DFT results

When tantalum trialuminide [No. 139] (D022 structure, in compression along [110], other stresses relaxed) is calculated with r2SCAN (remark: past the first instability in r2SCAN), the minimum Ta–Al distance at maximum stress among atoms that are neighbors in the unstrained crystal is 1.9 angstrom, the maximum Ta–Al bond length at peak stress (bonds as defined in the unstrained crystal) is 2.81 angstrom, the shortest interatomic distance d(Al–Al) at the highest stress for pairs that were neighbours before straining is 1.9 angstrom and the d_max(Al–Al) at peak stress over the neighbour pairs of the undeformed lattice is 2.81 angstrom.